Calculated properties

According to DFT-LDA, rock-salt AlAs in Fm-3m has a density of states within about 0.2 eV of the Fermi level of 0.412 states/eV per atom and a mean Fermi velocity of 7.505 10⁵ m/s.

At the MACE-MPA-0+D3(BJ) (machine-learned potential) level, Ga3NP2 in Imm2 (+0.8% biaxial strain in the (001) plane) shows an energy relative to the unstrained cell of 0.706 meV/atom and a mean in-plane stress, positive in tension of 0.833 GPa.

According to DFT (r2SCAN), VWCu2 in Cmmm has a density of states within about 0.2 eV of the Fermi level of 1.068 states/eV per atom, a mean Fermi velocity of 3.216 10⁵ m/s, a Drude plasma energy (mean over directions) of 5.973 eV and a resistivity times mean free path, ρλ (mean over directions) of 6.037 10⁻¹⁶ Ω m².

At the SevenNet-l3i5+D3(BJ) (machine-learned potential) level, ScPO4 in P2/c shows a lowest optical phonon at the zone centre (negative if imaginary) of 143.5 cm⁻¹.

According to DFT (r2SCAN), Ag4TiTeS3 in Cm (remark: doubtful) has a hole mass (harmonic mean over directions) of 1.192 m_e.

At the DFT (r2SCAN) level, Al3BP3As in Pmm2 (+0.75% biaxial strain in the (001) plane) (remark: doubtful) shows a static permittivity of 10.

According to DFT (r2SCAN), AlB3P4 in Cm has a bulk modulus of 135 GPa.

According to DFT (r2SCAN), Ag2HgSiO4 in Pmn21 (remark: doubtful: the gap is so narrow that the bands may be inverted) has a mean electron mass of 0.33 electron masses.

According to PET-MAD-S 1.6 (machine-learned potential), Au3VSe4 in P-43m (+0.75% biaxial strain in the (110) plane) (remark: without LO-TO splitting) has a top optical phonon of 279 cm⁻¹.

At the DFT-LDA level, Sb4Se3 in R-3m (+1% uniaxial strain along [1-100]) shows an energy relative to the unstrained cell of 0.513 meV/atom and a uniaxial stress, positive in tension of 0.636 GPa.

At the PET-OMat-S (machine-learned potential) level, Ta2Cu in I4/mmm shows a lowest optical phonon at the zone centre (negative if imaginary) of 91.01 cm⁻¹.

According to hybrid DFT (HSE06), WZrGe2 in P-6m2 (on the lattice of WTiGe2) has a computed band gap of 0.0 eV.